compound & symmetry & case & expt. & theory & remark & result \\
\hline
hexagonal In & P6_3/m & (10-10)-oriented surface, t_film = 10.1 Å & In (I4/mmm): mean surface energy = 0.63 J/m² (generally measured just below melting point) & DFT (r2SCAN) & - & surface energy 0.28 J/m2 \\
monoclinic Au5Cu4Ga2 & C2/m & - & - & PET-OMat-S (machine-learned potential) & without LO-TO splitting & highest zone-center phonon frequency 174 cm-1 \\
ZrTi3Te8 & R-3m & - & - & rVV10 & - & elastic constant C33 37.96 GPa; elastic constant C44 4.74 GPa; Poisson's ratio (Hill average) 0.323 \\
BaCa2Mg9 & C2/m & Sn substituting for Mg (site 2 of 3), 1 in 27 & - & HISS & - & density of states within about 0.4 eV of the Fermi level 0.479 states/eV per atom \\
Y2Rh2Au & P4/mbm & (101) surface, 10.1 Å film & - & TM & - & density of states within about 0.2 eV of the Fermi level 0.524 states/eV per atom \\
tetragonal ScZrBi & I4/mmm & point defect Nb_Zr, substituted fraction x = 1/10 & - & PET-MAD-S 1.6 (machine-learned potential) & - & substitution energy 0.53 eV \\
cubic MgTiIrAl & F-43m & point defect Tl_Al, Tl doping level: 12.5% & - & DD-RSH-CAM & - & computed widest gap near the Fermi level 1.259 eV; computed gap between filled and empty levels 1.259 eV \\
Ti2ZrMoSe8 & - & atomically thin sheet & - & DFT (LDA) & doubtful & work function 5.49 eV \\